DFT results

At the DFT-PBEsol level, FeMn5 (space group No. 65) (remark: doubtful: the run may have ended in a false, metastable or unconverged electronic or spin state) shows a DOS spin polarization near E_F of -5.64 %, a G_H of 127.5 GPa, an E_VRH of 315.6 GPa and a maximum atom-resolved spin moment of 1.501 Bohr magnetons.
According to DFT-r2SCAN, Bi2Eu2OYb2 (space group No. 139) (biaxially strained by +3% in the (001) plane) (remark: 4f moments left out) has a DOS spin polarization near E_F of 98.82 % and a maximum atom-resolved spin moment of 6.570 Bohr magnetons.